DFT results

Task: estimate the r²SCAN+rVV10, from the Fermi surface result for rhombohedral InSnTe2 in R-3m, rhombohedral.
Answer: mean plasma frequency 4.70 eV

Task: estimate the hybrid DFT (HSE06) result for α-LiSiON.
Answer: calculated band gap 7.1 eV

Task: estimate the DFT (r2SCAN) result for Pd4Cu in I4/m.
Answer: largest atomic moment 0.31 μB, magnetisation 0.20 T, size of the spin polarisation at Fermi level 59 % and lead of parallel spins over the best other order 8 meV per magnetic atom

Q: What does MPB, on r²SCAN with the gap of HSE06 give for stannite Cu2ZnSiTe4 (remark: the shortest wavelength that was tried)?
A: The shortest wavelength at which a waveguide's dispersion is anomalous is 1347 nm.

Q: What does r²SCAN+U give for trigonal CoAs2O6 in P-31m, trigonal?
A: The volume is 10 Å³/atom.

Task: estimate the hybrid DFT (HSE06) result for Ag2BeSnS4 in I-4 (wavelength: 248).
Answer: refractive index at 248 nm on HSE06's bands 2.81 and birefringence at 248 nm on HSE06's bands 0.192

Task: estimate the DFT (r2SCAN) result for orthorhombic CoRhAs (001) in Pnma, orthorhombic.
Answer: work function 4.5 eV

Task: estimate the DFT (r2SCAN) result for La6TbSe8 in Fm-3m.
Answer: phonon-limited resistivity at 300 K 35 μΩ cm

Q: What does DFT (r2SCAN) give for hexagonal ordered Hf0.75Zr0.25N (10-10) in P63/mmc, hexagonal?
A: The surface energy is 2.1 J/m2.

Task: estimate the DFT (r2SCAN) result for orthorhombic VWNi6 in Pmm2, orthorhombic.
Answer: density 10.84 g/cm³, energy above competing phases 1 meV/atom, cohesive energy 5.21 eV/atom and states at Fermi level 0.66 per eV per atom

Q: What does an optimally tuned hybrid (PBE-based, with a spin-orbit correction) give for orthorhombic AgInSeS in I212121, orthorhombic?
A: The calculated excess of the least direct gap over the band gap, by the optimally tuned hybrid is 0.00 eV.

Task: estimate the G₀W₀@r²SCAN (with r²SCAN's spin-orbit coupling added) result for monoclinic KHg2Cl5 in P21/m, monoclinic.
Answer: calculated least direct gap by G0W0 with spin-orbit coupling 5.02 eV and calculated excess of the least direct gap over the band gap by G0W0 with spin-orbit coupling 0.49 eV

Task: estimate the hybrid DFT (HSE06) result for monoclinic CaSnCl4 in C2/m, monoclinic.
Answer: volume 34 Å³/atom

Task: estimate the DFT (r2SCAN) result for tetragonal Nb5Te4 (110) in I4/m, tetragonal.
Answer: work function 4.1 eV

Task: estimate the DFT (r2SCAN) result for tetragonal CaCd4O5 in I4/m, tetragonal.
Answer: bulk modulus 141 GPa

Q: What does DFT (r2SCAN) give for Ti5B6 in Cmmm?
A: The shear modulus is 218 GPa and the Young's modulus is 495 GPa.